Y$_2$SnS (space group No. 166), keeping the Y$_2$GeS lattice
functional: r2SCAN
remark: without LO-TO splitting
highest zone-center phonon: 277 cm⁻¹

CaNiAu (space group No. 74)
functional: PBEsol
remark: without LO-TO splitting
highest zone-center phonon: 231 cm⁻¹